Crystal, Symmetry, Functional, Shear modulus of elasticity [GPa], Young's modulus [GPa]
Cu5PdLa2, P2_1/m, DFT (r2SCAN), 27, 74